Calculated properties

B2GP-PLYP-D3(BJ)//ωB97X-D3(BJ) gives the gas-phase dissociation MoCl4Br → MoCl3Br + Cl (remark: not checked against measurements) a bond dissociation energy at 0 K of 2.04 eV.
B2GP-PLYP-D3(BJ)//ωB97X-D3(BJ) predicts that the gas-phase dissociation C5Me5H → C9H13 (SMILES CC1=C(C)C(C)=C(C)[CH]1) + CH3 (parent molecule: pentamethylcyclopentadiene) (remark: not checked against measurements) has a bond dissociation energy at 0 K of 2.82 eV.
B2GP-PLYP-D3(BJ)//ωB97X-D3(BJ) predicts that TaCl4(OAc) → TaCl3(OAc) + Cl (gas phase) (remark: not checked against measurements) has a bond dissociation energy at 0 K of 3.99 eV.
B2GP-PLYP-D3(BJ)//ωB97X-D3(BJ) predicts that the gas-phase dissociation AlMe3(PH3) → AlMe3 + PH3 (remark: not checked against measurements) has a bond dissociation energy at 0 K of 0.45 eV.
CCSD(T)//ωB97X-D3(BJ) gives the gas-phase dissociation PH(NHMe)2 → P(NHMe)2 + H (remark: not checked against measurements) a bond dissociation energy at 0 K of 3.31 eV.
CCSD(T)//ωB97X-D3(BJ) gives CoH2 → CoH + H (gas phase) (remark: not checked against measurements; spin-contaminated) a bond dissociation energy at 0 K of 2.53 eV.
ωB97M-V//ωB97X-D3(BJ) gives the gas-phase dissociation [LiH]2 → LiH + LiH (remark: not checked against measurements) a bond dissociation energy at 0 K of 1.89 eV.
PBE0-D3(BJ)//ωB97X-D3(BJ) predicts that the gas-phase dissociation HfCl3(StBu) → HfCl2(StBu) + Cl (remark: not checked against measurements) has a bond dissociation energy at 0 K of 5.26 eV.
ωB97M-V//ωB97X-D3(BJ) predicts that InCl3(CO) → InCl2(CO) + Cl (gas phase) (remark: not checked against measurements) has a bond dissociation energy at 0 K of 3.85 eV.
PBE0-D3(BJ)//ωB97X-D3(BJ) predicts that gas-phase InF2(NH2) fragmentation yielding InF2 and NH2 (remark: not checked against measurements) has a bond dissociation energy at 0 K of 2.75 eV.
r2SCAN-D4//ωB97X-D3(BJ) predicts that the gas-phase dissociation MgEt(NH2) → MgEt + NH2 (remark: not checked against measurements) has a bond dissociation energy at 0 K of 3.32 eV.
CCSD(T)//ωB97X-D3(BJ) gives the dissociation of gaseous CuO into Cu and O atoms (remark: not checked against measurements) a bond dissociation energy at 0 K of 2.84 eV.